First-principles data

Mg2 N4 Si1 Sn1 [I-4]; PBE; theoretical smallest direct gap: 2.325 eV